First-principles data

At the HSE06 level, LaAuO3 (space group Ama2) shows a calculated band-gap energy of 3.5 eV.

At the HSEsol level, rhombohedral TaFrCl6 (space group R-3, rhombohedral) shows a calculated band-gap energy of 4.1 eV.

At the HSE06 level, tetragonal Al3LiP2Se2 (space group P-4m2, tetragonal) shows a calculated band-gap energy of 2.7 eV.

According to r²SCAN, CaLaCuO4 (space group I4mm) has a calculated band-gap energy of 0.7 eV.

At the PBE level, cubic Laves phase Al2Tm (remark: 4f levels left out) shows a calculated band-gap energy of 0.0 eV.

According to r²SCAN, tetragonal magnesium nickel hydride (Mg2NiH4) (space group P-42m, tetragonal) has a calculated band-gap energy of 0.0 eV. Measurements on Mg2NiH4 (low-temperature monoclinic, C2/c) find a band gap of 1.68 eV (powder, resistivity and reflection).

According to r2SCANh, rhombohedral WSnBa2O6 (space group R3, rhombohedral) has a calculated band-gap energy of 2.6 eV.

At the HSE06 level, tetragonal CsICl (space group I4/mmm, tetragonal) shows a calculated band-gap energy of 3.1 eV.

At the GW (G0W0@r2SCAN) level, K2B2S3O13 (space group P1) (start: r²SCAN) shows a calculated band-gap energy of 9.7 eV.

At the r²SCAN level, monoclinic lithium cobalt oxide (LiCoO2) (space group C2/m, monoclinic) shows a calculated band-gap energy of 1.0 eV.

According to HSE06, BaNiSb2 (space group Pmma) has a calculated band-gap energy of 0.0 eV.

According to r2SCAN+rVV10, trigonal Sr2RaI6 (space group P-31m, trigonal) has a calculated band-gap energy of 4.5 eV.

According to HSEsol, BaHfTe3 (space group P63/mmc) has a calculated band-gap energy of 0.0 eV.

At the HSE06 level, Rb2AuICl3 (space group Cmmm) shows a calculated band-gap energy of 0.9 eV.

According to PBE, rhombohedral WTiMgB6 (space group R3m, rhombohedral) has a calculated band-gap energy of 0.0 eV.

At the HSE06 level, monoclinic CuNa3F4 (space group Cm, monoclinic) shows a calculated band-gap energy of 3.1 eV.

At the HSE06 level, orthorhombic potassium tetrafluoroferrate(III) (KFeF4) (space group Cmcm, orthorhombic) shows a calculated band-gap energy of 4.9 eV.

According to G0W0 with spin-orbit coupling, rhombohedral potassium hexafluoroiodate (KIF6) (space group R3, rhombohedral) has a calculated band-gap energy of 7.9 eV.

At the HSE06 level, orthorhombic CuCs2Sb (space group Cmcm, orthorhombic) shows a calculated band-gap energy of 1.9 eV.

According to r2SCANh, double perovskite TiCa2SiO6 has a calculated band-gap energy of 3.8 eV.

At the DD-r2SCANH with spin-orbit coupling level, CsAuCl2 (space group I4/mcm) shows a calculated band-gap energy of 5.9 eV.

At the r²SCAN level, Lu2ReRu3Al2 (space group Pn-3m) shows a calculated band-gap energy of 0.0 eV.

According to HSE06, monoclinic Au2P3 (space group C2/m, monoclinic) has a calculated band-gap energy of 0.0 eV.

According to r²SCAN, orthorhombic AgNaO (space group Cmme, orthorhombic) has a calculated band-gap energy of 1.2 eV.

According to r2SCAN+rVV10, rhombohedral VZrI6 (space group R3, rhombohedral) has a calculated band-gap energy of 1.0 eV.

According to HSE06, tetragonal CdCa2N2 (space group I4/mmm, tetragonal) has a calculated band-gap energy of 0.8 eV.

According to HSE06, orthorhombic SnLa2S5 (space group Pbam, orthorhombic) has a calculated band-gap energy of 0.6 eV.

According to r2SCAN+rVV10, hexagonal Sn6V6Y (space group P6/mmm, hexagonal) has a calculated band-gap energy of 0.0 eV.

According to r²SCAN, tetragonal Re2SrP2 (space group I4/mmm, tetragonal) (ISPIN = 1) has a calculated band-gap energy of 0.0 eV.

According to r²SCAN, rhombohedral MoRa3O6 (space group R-3, rhombohedral) has a calculated band-gap energy of 2.5 eV.

According to HSEsol, CsNa2Sb (space group Fm-3m) has a calculated band-gap energy of 1.2 eV.

According to DD-r2SCANH with spin-orbit coupling, elpasolite BiNaRb2F6 has a calculated band-gap energy of 8.1 eV.